Computed values

FeAl5 (space group P-62m), spins ferromagnetic by r²SCAN → net moment 0.13 μB/atom
PuSe2 (space group No. 129), +0.5% biaxial strain parallel to (001) by optB86b-vdW → net moment 1.64 μB/atom
FeV2 (space group No. 139) by rMS-RPBEl (remark: doubtful) → net moment 0.07 μB/atom
AgCo4Ti5 (space group No. 123) by GGA-PBEsol (remark: doubtful) → net moment 0.26 μB/atom